Task: estimate the r2SCAN+rVV10 result for the (1 1 0) surface of Ca$_3$Cs$_4$I$_{10}$ in No. 139.
Answer: E$_{surf}$ 0.3 J m⁻²

Q: What does r2SCAN meta-GGA give for the (1 0 2) surface of PbPd$_3$Sn$_5$ in No. 129?
A: The E$_{surf}$ is 0.6 J m⁻².

Task: estimate the r2SCAN meta-GGA result for the (10$\bar{1}$3) surface of N$_6$Re$_3$Zn in No. 193.
Answer: E$_{surf}$ 1.3 J m⁻²

Task: estimate the r2SCAN+rVV10 result for the (112) surface of CsYTe4 in I4/mcm (remark: may be polar).
Answer: E$_{surf}$ 0.5 J m⁻²

Task: estimate the r2SCAN meta-GGA result for the (01-1) surface of SrCeGd11Cu3O24 in P1.
Answer: E$_{surf}$ 0.9 J m⁻²

Q: What does r2SCAN meta-GGA give for the (001) surface of WMoTeSe3 in Pm?
A: The E$_{surf}$ is 0.0 J m⁻².

Task: estimate the r2SCAN meta-GGA result for the (0001) surface of GePt$_8$Rh$_3$ in No. 164.
Answer: E$_{surf}$ 1.5 J m⁻²

Q: What does r2SCAN meta-GGA give for the (0 0 1) surface of InN$_3$O$_2$P$_2$ in No. 8 (remark: perhaps lowered by a distortion)?
A: The E$_{surf}$ is 1.7 J m⁻².

Q: What does r2SCAN+rVV10 give for the (0 0 1) surface of Al$_{12}$K$_3$N$_{10}$O$_4$ in No. 119?
A: The E$_{surf}$ is 0.6 J m⁻².

Q: What does r2SCAN meta-GGA give for the (10$\bar{1}$1) surface of B$_2$Ce in No. 191?
A: The E$_{surf}$ is 1.7 J m⁻².

Task: estimate the GGA-PBEsol result for the (116) surface of Hf2Sb in I4/mmm.
Answer: E$_{surf}$ 1.6 J m⁻²

Task: estimate the r2SCAN+U+rVV10 result for the (0 1 0) surface of CaCuMg$_{14}$O$_{16}$ in No. 47.
Answer: E$_{surf}$ 1.1 J m⁻²

Task: estimate the r2SCAN meta-GGA result for the (1 1 0) surface of Al$_9$Cu$_2$Y$_3$ in No. 71.
Answer: E$_{surf}$ 1.3 J m⁻²

Task: estimate the r2SCAN+rVV10 result for the (0 0 1) surface of Lu$_2$Re$_2$Ta$_2$W$_3$ in No. 139.
Answer: E$_{surf}$ 1.0 J m⁻²

Q: What does r2SCAN meta-GGA give for the (1 1 $\bar{1}$) surface of AuBiO$_2$ in No. 15?
A: The E$_{surf}$ is 0.3 J m⁻².

Q: What does r2SCAN meta-GGA give for the (2 0 1) surface of Be$_7$C$_2$N$_2$ in No. 115?
A: The E$_{surf}$ is 1.8 J m⁻².

Task: estimate the r2SCAN meta-GGA result for the (30-32) surface of Ru2Si in P-62m.
Answer: E$_{surf}$ 2.3 J m⁻²

Q: What does r2SCAN meta-GGA give for the (10$\bar{1}$2) surface of Ga$_2$La$_6$Pd in No. 189?
A: The E$_{surf}$ is 1.0 J m⁻².

Task: estimate the r2SCAN meta-GGA result for the (110) surface of Y2AuAl in Fm-3m.
Answer: E$_{surf}$ 1.0 J m⁻²

Q: What does r2SCAN meta-GGA give for the (01$\bar{1}$5) surface of N$_{19}$Ta$_{20}$ in No. 166?
A: The E$_{surf}$ is 3.1 J m⁻².

Q: What does r2SCAN meta-GGA give for the (3 3 1) surface of AuGaMg in No. 216?
A: The E$_{surf}$ is 0.9 J m⁻².

Task: estimate the r2SCAN meta-GGA result for the (001) surface of TiAl3 in I4/mmm.
Answer: E$_{surf}$ 1.8 J m⁻²

Task: estimate the r2SCAN+rVV10 result for the (1 0 0) surface of AgBaLiS$_4$Sn in No. 82.
Answer: E$_{surf}$ 0.5 J m⁻²

Q: What does r2SCAN meta-GGA give for the (1 1 0) surface of Ge$_3$O$_{16}$Zr$_5$ in No. 5?
A: The E$_{surf}$ is 1.4 J m⁻².

Task: estimate the r2SCAN meta-GGA result for the (10$\bar{1}$3) surface of Cr$_3$N$_4$ in No. 187.
Answer: E$_{surf}$ 1.9 J m⁻²

Task: estimate the r2SCAN+rVV10 result for the (1 0 0) surface of AlPt$_2$Zn in No. 4.
Answer: E$_{surf}$ 1.7 J m⁻²

Task: estimate the r2SCAN meta-GGA result for the (1 0 0) surface of B$_2$SSi in No. 122.
Answer: E$_{surf}$ 1.2 J m⁻²

Task: estimate the r2SCAN meta-GGA result for the (0 0 1) surface of Hf$_2$NZn in No. 63.
Answer: E$_{surf}$ 1.8 J m⁻²

Q: What does r2SCAN meta-GGA give for the (001) surface of Ni5Ta11O32 in Cmmm?
A: The E$_{surf}$ is 1.5 J m⁻².

Task: estimate the r2SCAN+rVV10 result for the (01-1) surface of Cs6Pb5InBr18 in P1 (remark: perhaps lowered by a distortion).
Answer: E$_{surf}$ 0.2 J m⁻²

Task: estimate the r2SCAN meta-GGA result for the (0001) surface of As$_2$DyLi$_3$ in No. 164.
Answer: E$_{surf}$ 0.6 J m⁻²

Q: What does r2SCAN meta-GGA give for the (0 1 0) surface of orthorhombic CoTe$_2$?
A: The E$_{surf}$ is 0.5 J m⁻².